Calculated properties

When cleavage on the (001) plane of orthorhombic PdSi [Pnma] (MnP-type, b < a < c, cleaved between atomic layers 0.89 Å apart, both faces Si-terminated) is calculated with RPBE on rescaled r2SCAN geometries (remark: not checked against measurements), the relaxed work of separation (both faces together, in the 1×1 cell) is 2.72 J/m², the rigid work of separation (both faces together, unrelaxed) is 2.88 J/m² and the peak traction (in rigid separation, estimated at r2SCAN's peak opening) is 20.7 GPa. When cleavage on the (11-20) plane of Zn [P63/mmc] (with a stepped cut in a cell of 4.52 × 9.84 Å) is calculated with DFT-r2SCAN (remark: not checked against measurements; may depend on the slab's thickness), the relaxed work of separation (both faces together, for the lowest structure found in r2SCAN) is 1.576 J/m². When cleavage through a sheet of interstitial H in the (111) plane of Ir [Fm-3m] (15.63 H per nm² or 1 per primitive cell of the plane, neutral cell, cut between atomic planes 2.22 Å apart) is calculated with RPBE on rescaled r2SCAN geometries (remark: not checked against measurements), the relaxed work of separation (both faces together) is 0.816 J/m². We ran DFT-PBEsol on cleavage through a sheet of Bi on Co sites in the (0001) plane of hexagonal Co [P6₃/mmc] (4.78 Bi atoms/nm² (1 per 4 primitive surface cells), charge-neutral supercell, cleaved between atomic layers 1.98 Å apart) (remark: not checked against measurements) and found that its relaxed work of separation (both faces together) is 2.20 J/m². When cleavage through a sheet of Fe on Ru sites in the (0001) plane of Ru [P63/mmc] (3.95 Fe per nm² or 1 per 4 primitive cells of the plane, neutral cell, cut between atomic planes 2.13 Å apart) is calculated with DFT-r2SCAN (remark: not checked against measurements), the relaxed work of separation (both faces together) is 5.44 J/m². We ran HSE06 on r2SCAN geometries on cleavage on the (110) plane of cubic SrO [Fm3̄m] (interlayer spacing 1.82 Å at the cut, mixed Sr/O termination on both faces) (remark: not checked against measurements) and found that its relaxed work of separation (both faces together, in the 1×1 cell) is 2.51 J/m². When cleavage on the (100) plane of orthorhombic PtSi [Pnma] (MnP-type, b < a < c, cleaved between atomic layers 0.81 Å apart, both faces Si-terminated) is calculated with RPBE on rescaled r2SCAN geometries (remark: not checked against measurements; in r2SCAN the structure is unstable, or nearly so, even before it's strained), the relaxed work of separation (both faces together, in the 1×1 cell) is 2.51 J/m² and the rigid work of separation (both faces together, unrelaxed) is 2.89 J/m². We ran DFT-r2SCAN on cleavage on the (10-10) plane of hexagonal Hf [P6₃/mmc] (cut across the 1.84 Å interlayer gap) (remark: not checked against measurements; r2SCAN probably overstates the clean faces' magnetism) and found that its relaxed work of separation (both faces together, in the 1×1 cell) is 4.10 J/m², its rigid work of separation (both faces together, unrelaxed) is 4.15 J/m², its peak traction (in rigid separation) is 21.3 GPa, its opening at the peak traction is 0.72 Å and its rigid work of separation per broken bond is 0.70 eV. We ran PBEsol on rescaled r2SCAN geometries on cleavage on the (211) plane of cubic Nb [Im3̄m] (stepped cut, 2.86 × 9.34 Å cell) (remark: not checked against measurements; may be of another magnetic state) and found that its relaxed work of separation (both faces together, for the lowest structure found in r2SCAN) is 5.13 J/m². We ran r2SCAN+rVV10 on r2SCAN geometries on cleavage on the (111) plane of cubic HfN [Fm3̄m] (cleaved between atomic layers 1.31 Å apart, one surface N-terminated and the other Hf-terminated) (remark: not checked against measurements; r2SCAN probably overstates the clean faces' magnetism) and found that its relaxed work of separation (both faces together, in the 1×1 cell) is 6.05 J/m², its rigid work of separation (both faces together, unrelaxed) is 9.99 J/m² and its peak traction (in rigid separation, estimated at r2SCAN's peak opening) is 58.3 GPa. We ran PBEsol on rescaled r2SCAN geometries on cleavage through a sheet of Ti on Cu sites in the (100) plane of cubic Cu [Fm3̄m] (3.92 Ti atoms/nm² (1 per 4 primitive surface cells), charge-neutral supercell, cleaved between atomic layers 1.79 Å apart) (remark: not checked against measurements; may be of another magnetic state) and found that its relaxed work of separation (both faces together) is 3.80 J/m². We ran RPBE on rescaled r2SCAN geometries on cleavage on the (10-11) plane of hexagonal TiB₂ [P6/mmm] (isotypic with AlB₂, fracture between layers 1.36 Å apart, B exposed on both fracture faces) (remark: not checked against measurements) and found that its relaxed work of separation (both faces together, in the 1×1 cell) is 5.79 J/m², its rigid work of separation (both faces together, unrelaxed) is 6.27 J/m² and its peak traction (in rigid separation, estimated at r2SCAN's peak opening) is 52.3 GPa. We ran RPBE on rescaled r2SCAN geometries on cleavage on the (110) plane of tetragonal TiAl [P4/mmm] (L1_0 phase, Al/Ti terminations, interlayer spacing of 1.41 Å at the cleavage plane) (remark: not checked against measurements; may be of another magnetic state) and found that its relaxed work of separation (both faces together, in the 1×1 cell) is 3.73 J/m², its rigid work of separation (both faces together, unrelaxed) is 3.82 J/m² and its peak traction (in rigid separation, estimated at r2SCAN's peak opening) is 20.6 GPa. We ran PBEsol on rescaled r2SCAN geometries on cleavage through a sheet of Hf on Mo sites in the (100) plane of cubic Mo [Im3̄m] (2.52 Hf atoms/nm² (1 per 4 primitive surface cells), charge-neutral supercell, cleaved between atomic layers 1.58 Å apart) (remark: not checked against measurements; may be of another magnetic state) and found that its relaxed work of separation (both faces together) is 6.77 J/m². We ran RPBE on rescaled r2SCAN geometries on cleavage on the (111) plane of cubic ZrN [Fm3̄m] (cleaved between atomic layers 1.32 Å apart, one surface N-terminated and the other Zr-terminated) (remark: not checked against measurements) and found that its relaxed work of separation (both faces together, in the 1×1 cell) is 4.92 J/m², its rigid work of separation (both faces together, unrelaxed) is 8.21 J/m² and its peak traction (in rigid separation, estimated at r2SCAN's peak opening) is 48.4 GPa. We ran DFT-r2SCAN on cleavage on the (101) plane of orthorhombic ZrSi₂ [Cmcm] (C49 phase with c < a < b, cleaved so that one atomic plane's atoms go partly to each side, exposing Si on one surface and both Zr and Si on the other) (remark: not checked against measurements; may depend on the slab's thickness) and found that its relaxed work of separation (both faces together, in the 1×1 cell) is 3.30 J/m².